Simulation summary

[HSE] monoclinic ScCaNaO₃ [C2/m]: calculated band gap = 5.6 eV
[HSE] Fe(OH)2F [Cc]: calculated band gap = 4.0 eV
[r²SCAN] rhombohedral Be₃Ta [R3̄m]: calculated band gap = 0.0 eV
[HSE] orthorhombic Al₂Ga₂IrRe [F222]: calculated band gap = 1.3 eV
[GGA-PBE] Gd5Pd2Bi [I4/mcm]: calculated band gap = 0.0 eV
[r²SCAN] tetragonal Ta₄La₂O₁₃ [I4/mmm]: calculated band gap = 2.0 eV
[HSE] triclinic MoNICl₂ [P1̄]: calculated band gap = 1.5 eV
[HSE] monoclinic BaBO₂Cl [P2₁]: calculated band gap = 7.0 eV
[HSE] rhombohedral InSeCl [R3m]: calculated band gap = 2.5 eV
[DD-r²SCANH with spin-orbit coupling] La2CdS2I4 [R-3m]: calculated band gap = 3.5 eV
[HSE] rhombohedral K₃As [R3m]: calculated band gap = 0.1 eV
[GW (G₀W₀@r²SCAN)] monoclinic IrSn₂TlS₆ [C2/m], start: r²SCAN: calculated band gap = 1.9 eV
[HSE] tetragonal Al₂ZnSe₄ [I4̄2m]: calculated band gap = 3.1 eV; vs expt.: Al2ZnSe4 (phase not stated): band gap 3.68 eV (single crystal, 10 K, direct, A exciton series limit, E||c, excitonic reflection spectra)
[HSE06+D3] tetragonal PtS: calculated band gap = 1.7 eV; vs expt.: optical gap 0.8 eV (298 K)
[HSE] tetragonal TlMg₄Sb₂As [P4/mmm]: calculated band gap = 0.7 eV
[r²SCAN+rVV10] hexagonal Tl₂CsBrF₂ [P6₃/mmc]: calculated band gap = 3.1 eV
[r²SCAN+U] monoclinic VFe₂O₄ [Cm]: calculated band gap = 0.7 eV
[r²SCAN+U] CuMnTeO6 [C2]: calculated band gap = 0.7 eV
[DD-RSH-CAM with spin-orbit coupling] hexagonal AgBa₂LiAs₂ [P6̄m2]: calculated band gap = 1.0 eV
[r²SCAN+U] cubic FeMnRbF₆ [F4̄3m]: calculated band gap = 2.3 eV
[HSE] Rb2BaCaBr6 [Fm-3m]: calculated band gap = 5.0 eV
[r²SCAN] Na2ZnH4 [I-42d]: calculated band gap = 3.8 eV
[HSE] trigonal Hf₅Tl₂Se₈Br₆ [P3̄]: calculated band gap = 1.2 eV
[HSE] monoclinic ThRaBr₆ [C2/m]: calculated band gap = 4.3 eV
[HSE] tetragonal Cs₄Si₅P₄S₆ [I4̄]: calculated band gap = 2.5 eV
[r²SCAN+rVV10] Be4OF6 [P42/nmc]: calculated band gap = 8.8 eV
[GGA-PBE] rhombohedral RbGeBr3 [R3m]: calculated band gap = 1.5 eV; vs expt.: RbGeBr3 (perovskite): band gap 2.74 eV
[HSE] monoclinic AsF [P2₁/m]: calculated band gap = 0.0 eV
[r²SCANh] monoclinic MoNaCsO₄ [Pc]: calculated band gap = 6.1 eV
[r²SCAN+rVV10] hexagonal RuLaI [P6₃/mmc]: calculated band gap = 0.0 eV
[HSE] HfOSe [P213]: calculated band gap = 3.4 eV
[GGA-PBEsol] orthorhombic FeOF [Pmn2₁]: calculated band gap = 0.7 eV